First-principles data

## Tl2MoOF5 (space group I4mm)
r²SCAN+U+rVV10 results
effective density of valence states at 300 K: 1.4e+21 per cm³
distance to the next valence band of its spin: 1.08 eV
distance to the valence top of the other spin: 1.09 eV